Computed values

DFT (PBEsol) predicts that ThU3B8 [#191] has a total magnetic moment per atom of 0.00 μ_B/atom.
r2SCAN meta-GGA gives Sr2ZnSi2O7 [P-421m] a total magnetic moment per atom of 0.00 μ_B/atom.
r2SCAN meta-GGA predicts that RbAuF2 [#166] (remark: without LO-TO splitting) has a highest Γ-point phonon frequency of 518 cm⁻¹.
r2SCAN meta-GGA predicts that Nb4NiGa [P4/mcc] has a square root of the Fermi-surface average of v_F² of 2.20 10⁵ m/s.
DFT (PBEsol) predicts that KIr2As2 [I4/mmm] has a lowest principal resistivity ρ_min at 300 K (phonon scattering only) of 23.82 μΩ-cm, a ratio of the largest to the smallest principal resistivity of 4.23, an electron-phonon resistivity at 77 K in the Ziman approximation of 5.93 μΩ-cm, a phonon-limited (1/ρ)(dρ/dT) at T = 300 K of 0.35 % per K, a τ_Drude(300 K) of 13.1 fs and a ħω_p (PBEsol) of 3.42 eV.
r2SCAN meta-GGA predicts that Ca8Si17O36F12 [#3] has a total magnetic moment per atom of 0.00 μ_B/atom.
r2SCAN meta-GGA gives Ca3Rh3SiAs2 [#189] an average volume per atom of 18.2 Å³/atom.
r2SCAN meta-GGA predicts that Na2S2O8 [P-1] has an electronic dielectric constant of 2.27, a lowest optical phonon frequency of 47 cm⁻¹, a highest Γ-point phonon frequency including LO–TO splitting of 1353 cm⁻¹ and a Pekar factor 1/ε_∞ − 1/ε_0 of 0.240.
r2SCAN+rVV10 gives RbCaBr3 [Pnma] a low-frequency dielectric constant of 6.4.
r2SCAN+D4 predicts that C3SeCl [#28] has a total magnetic moment per atom of 0.00 μ_B/atom.
r2SCAN meta-GGA gives Y2Re3Ir [P63/mmc] a total magnetic moment per atom of 0.00 μ_B/atom.
r2SCAN+rVV10 gives CaLa2GeCl4 [#166] a ΔH_f of -2.29 eV per atom.